DFT results

| Compound | Symmetry | Case | Method | Remark | E_vac − E_CBM [eV] |
|---|---|---|---|---|---|
| ordered Hg0.4Zn0.6S | Imm2, No. 44 | (100)-oriented surface, d_slab = 3.9 Å | r2SCAN meta-GGA | - | 3.83 |
| ScCuSe2 | C2/m | (110) surface, 11.1 Å film | HSE06 hybrid DFT | - | 3.83 |
| WTiO4 | Pmc21 | (110) surface, 3.6 Å film | BLYP | - | 4.29 |
| As1 Bi1 Hg1 | P3m1, No. 156 | (11-20)-oriented surface, d_slab = 8.2 Å | HISS+SOC | doubtful: this k-mesh is coarse for a metal | 3.82 |
| AlB3As4 | R3m | (11-20) surface, 3.5 Å film | r2SCAN meta-GGA | - | 3.98 |
| ordered Ga0.5Al0.5P | P2_1/m, No. 11 | (001)-oriented surface, d_slab = 12.9 Å | GAM | - | 3.59 |
| MgPSe3 | - | sheet | HISS | - | 3.34 |
| ordered ZnS0.75Te0.25 | R3m, No. 160 | (11-20)-oriented surface, d_slab = 9.8 Å | r2SCAN meta-GGA | - | 3.43 |
| O7 Sr2 Ta2 | C2/m, No. 12 | (110)-oriented surface, d_slab = 16.7 Å | r2SCAN+D3(BJ) | - | 1.75 |
| Br1 Sb1 Sr2 | R-3m, No. 166 | (11-20)-oriented surface, d_slab = 11.9 Å | DFT-LDA | - | 3.35 |
| Br3 Cs1 | Pnma, No. 62 | (010)-oriented surface, d_slab = 6.5 Å | HISS+SOC | - | 3.45 |
| O6 Pb1 Ra1 Te1 | P312, No. 149 | (11-20)-oriented surface, d_slab = 11.0 Å | DFT (PBEsol) | doubtful: the cell isn't fully relaxed | 5.36 |